[r2SCAN] Heusler AlCu2Zr: unscreened plasma frequency = 5.53 eV, Fermi-surface rms average of vF = 7.64 ×10⁵ m/s, bulk resistivity × electron mean free path = 12.3 ×10⁻¹⁶ Ω m²